## a Si dangling bond (backed by two Si and one O) with added F near the interface of La-doped HfO2/SiO2 on Si(001), 0.5 Å into the Si from interface 1, the upper (001) face of Si against SiO2
hybrid DFT (HSE06) results
remark: one site in one model; the site was built around H, so may be tight; a lower structure may be missing; not checked against measurements
binding energy referenced to interstitial fluorine 6.6 Å inside the silicon (positive when bound, Fermi level at the silicon valence band edge): 2.73 eV
energy required to move the bound F to an interstitial site 6.6 Å into the Si when the Fermi level lies at mid-gap of Si: 3.51 eV
Eb (relative to F_i at 6.6 Å depth in Si, EF = EC of Si, positive if bound): 3.50 eV